First-principles data

gaseous SnMe3(NHMe) (name: trimethyl(methylamido)tin) was studied in r2SCAN-D4//ωB97X-D3(BJ) (remark: not checked against measurements), where its vertical IP equals 7.79 eV and its adiabatic ionization potential equals 7.20 eV.
Within transition-state theory on optB88-vdW//r2SCAN+rVV10, tricarbonyl(trimethylenemethane)ruthenium adsorbed on a full inhibitor layer of acetic acid (bound by AcOH + OH* → C2H3O2* + H2O; 5.7 per nm²), less one molecule per cell, on wurtzite CoO(0001) with 5.7 bridging OH per nm² (a model of native cobalt oxide) (lateral cell area 1.40 nm², under 10 Pa of gas) (remark: not checked against measurements; this method nearly closes the oxide's gap; with estimated vibrations) is found to have a base-10 logarithm of the equilibrium fractional coverage of the intact adsorbate at 250 °C, without reactions of -6.1.